Computed values

CsAgF5 (C2/m) by r2SCAN → formation energy -1.70 eV per atom